{"formula": "Hf4FeGa intermetallic", "sg": "P4/mcc", "case": "lead on the gallium site (Pb_Ga), sublattice concentration 1/4", "xc": "PBEsol", "near-Fermi-level density of states (DOS, window half-width ≈ 0.4 eV) [states/eV per atom]": 1.112}
{"formula": "Pd4AuIn3 intermetallic", "sg": "P4/mmm", "case": "neutral indium-on-palladium antisite defect (In_Pd) (site 2 of 2), 32-atom simulation cell", "xc": "r²SCAN", "near-Fermi-level density of states (DOS, window half-width ≈ 0.4 eV) [states/eV per atom]": 0.325}
{"formula": "LaAuSb (lanthanum gold antimonide)", "sg": "P63/mmc", "xc": "optB86b-vdW", "calculated energy separation between the highest filled and lowest empty states [eV]": 0.000}
{"formula": "Mo2RuAl5 intermetallic", "sg": "P4/mmm", "case": "neutral aluminum-on-molybdenum antisite defect (Al_Mo) (next to 12 Al), 32-atom simulation cell", "xc": "HSE12s", "near-Fermi-level density of states (DOS, window half-width ≈ 0.4 eV) [states/eV per atom]": 0.430}
{"formula": "BeHgZn2S4 (beryllium mercury zinc sulfide)", "sg": "R3m", "case": "(11-20) surface, film thickness 7.5 Å", "xc": "PBEsol", "electron affinity (EA) [eV]": 4.07}
{"formula": "Fe2PdNi intermetallic", "sg": "I4/mmm", "case": "(100) surface, film thickness 5.4 Å", "xc": "PBEsol", "net spin moment [μ_B/atom]": 1.74}
{"formula": "MgTiO3 (magnesium titanium oxide)", "sg": "P-1", "case": "(010) surface, film thickness 9.7 Å", "xc": "mTASK", "ionization energy [eV]": 7.47}
{"formula": "SrMgAg2In2 intermetallic", "sg": "P-3m1", "xc": "PET-OMat-S (machine-learned potential)", "lowest optical phonon frequency at Γ (imaginary shown as negative) [cm^-1]": 40.92}
{"formula": "La3AlO (lanthanum aluminum oxide)", "sg": "Pm-3m", "case": "neutral vacant lanthanum site (Va_La), 40-atom cell, chemical potentials of the pure elements", "xc": "LDA", "remark": "doubtful: it includes the strain energy of another functional's geometry", "defect formation enthalpy ΔHf [eV]": 2.16}
{"formula": "TlCdZrF7 (thallium cadmium zirconium fluoride)", "sg": "Cmcm", "case": "neutral vacant thallium site (Va_Tl), 40-atom simulation cell", "xc": "PBEsol", "cell spin magnetic moment [μ_B]": 1, "largest single-site spin moment (m_max) [μ_B]": 0.355}
{"formula": "HgRhF6", "sg": "R-3", "case": "neutral Hg vacancy, 32-atom cell", "xc": "LDA", "cell spin magnetic moment [μ_B]": 6, "largest single-site spin moment (m_max) [μ_B]": 0.938}
{"formula": "HfTa2Rh3Zn6 intermetallic", "sg": "Cmm2", "xc": "r2SCAN+SOC", "average volume per atom [Å³/atom]": 15.0}
{"formula": "ordered LaSe0.5S1.5", "sg": "Pc", "xc": "HSE06", "mixing enthalpy with respect to P21/c LaSe2 and P21/c LaS2 [meV atom⁻¹]": 3.190}
{"formula": "V8Ni7Rh", "sg": "Imm2", "xc": "r²SCAN", "average volume per atom [Å³/atom]": 12.0}
{"formula": "ordered Mg0.25Cd0.5Hg0.25Te", "sg": "I-42m", "case": "gallium on the mercury site (Ga_Hg), sublattice concentration 1/4", "xc": "LDA", "remark": "doubtful", "cell spin magnetic moment [μ_B]": 0.488, "largest single-site spin moment (m_max) [μ_B]": 0.082}
{"formula": "double perovskite MoMgBa2O6", "xc": "PET-MAD-S 1.6 (machine-learned potential)", "average volume per atom [Å³/atom]": 13.3}
{"formula": "UPS", "sg": "P4/nmm", "case": "neutral phosphorus-on-sulfur antisite defect (P_S), 24-atom simulation cell", "xc": "HSE06", "near-Fermi-level density of states (DOS, window half-width ≈ 0.4 eV) [states/eV per atom]": 0.302, "near-EF spin polarization [%]": 34.12, "cell spin magnetic moment [μ_B]": 17.01, "largest single-site spin moment (m_max) [μ_B]": 2.206}
{"formula": "ordered IrRhZnAl0.75In0.25", "sg": "P-42m", "xc": "r²SCAN", "modulus of rigidity (Hill average) [GPa]": 107.7, "VRH-averaged elastic modulus E [GPa]": 277.1, "mixing enthalpy with respect to P-43m IrRhZnAl and P-43m IrRhZnIn [meV atom⁻¹]": 17.98, "Poisson's ratio νH in the Hill approximation": 0.286, "longitudinal sound speed in the polycrystalline material [km/s]": 5.400, "S-wave velocity of the polycrystalline material [km/s]": 2.954}
{"formula": "LaZnAl", "sg": "Imm2", "case": "(100) surface, 9.2 Å film", "xc": "HSE06", "calculated band gap Eg [eV]": 0.00}
{"formula": "Al3Ga3P4As2", "sg": "Cm", "case": "neutral vacant aluminum site (Va_Al) (next to 4 P), 36-atom simulation cell", "xc": "TM", "remark": "doubtful: the moment doesn't fit the electron count, so bands are partly filled on this k-mesh", "calculated widest gap in the density of states around EF [eV]": 1.255, "calculated energy separation between the highest filled and lowest empty states [eV]": 0.000}
{"formula": "ordered Cd0.8Zn0.2Se0.2Te0.8", "sg": "I-4m2", "xc": "PBEsol", "remark": "without LO-TO splitting", "top zone-centre optical mode [cm^-1]": 182}
{"formula": "Ni3Cu intermetallic", "sg": "Imm2", "case": "neutral vacant nickel site (Va_Ni) (next to 4 Cu and 8 Ni), 36-atom simulation cell", "xc": "PBEsol", "near-Fermi-level density of states (DOS, window half-width ≈ 0.4 eV) [states/eV per atom]": 1.439, "near-EF spin polarization [%]": -51.82, "cell spin magnetic moment [μ_B]": 12.96, "largest single-site spin moment (m_max) [μ_B]": 0.571}
{"formula": "BaBiSb (barium bismuth antimonide)", "sg": "C2/c", "xc": "r²SCAN", "near-Fermi-level density of states (DOS, window half-width ≈ 0.4 eV) [states/eV per atom]": 0.470}
{"formula": "TaIr4Al5 intermetallic", "sg": "P4/mmm", "case": "(101) surface, film thickness 8.7 Å", "xc": "HSE06", "calculated band gap Eg [eV]": 0.00}
{"formula": "(110)-oriented Heusler AlCo2Ti surface", "case": "film thickness 6.1 Å", "xc": "r²SCAN", "near-Fermi-level density of states (DOS, window half-width ≈ 0.2 eV) [states/eV per atom]": 0.501, "near-EF spin polarization [%]": -15.65, "largest single-site spin moment (m_max) [μ_B]": 1.185}
{"formula": "pyrite-type PdN2", "sg": "Pa-3", "case": "lithium on the palladium site (Li_Pd), sublattice concentration 1/16", "xc": "HSE06", "calculated widest gap in the density of states around EF [eV]": 0.298, "calculated energy separation between the highest filled and lowest empty states [eV]": 0.000}
{"formula": "Na2CdSTe", "sg": "P3m1", "case": "(11-20) surface, 9.1 Å film", "xc": "HSE06", "mean nearest-neighbor separation [Å]": 2.649, "distance between the top and bottom atomic planes of the slab [Å]": 7.812, "min. internuclear distance [Å]": 2.439}
{"formula": "VMoO5 (vanadium molybdenum oxide)", "sg": "P4/n", "case": "lanthanum on the molybdenum site (La_Mo), sublattice concentration 1/4", "xc": "PBEsol", "near-Fermi-level density of states (DOS, window half-width ≈ 0.4 eV) [states/eV per atom]": 0.171, "cell spin magnetic moment [μ_B]": 0.000, "largest single-site spin moment (m_max) [μ_B]": 0.000}
{"formula": "ZrAg2RbCsTe4", "sg": "P2", "xc": "SCAN0", "calculated widest gap in the density of states around EF [eV]": 3.059, "calculated energy separation between the highest filled and lowest empty states [eV]": 3.059}
{"formula": "Y3CuO6", "sg": "P-1", "case": "Sc substituting for Y (6-fold site), 1 in 9", "xc": "HSE12", "calculated energy separation between the highest filled and lowest empty states [eV]": 2.860}
{"formula": "Na2TiNi2S4 (sodium titanium nickel sulfide)", "sg": "C2/m", "case": "(010) surface, film thickness 3.5 Å", "xc": "PBEsol", "electron affinity (EA) [eV]": 4.49}
{"formula": "LaZr2NiN4 (lanthanum zirconium nickel nitride)", "sg": "Cmcm", "case": "zinc on the nickel site (Zn_Ni), sublattice concentration 1/4", "xc": "r²SCAN", "ΔE_sub [eV]": -0.23}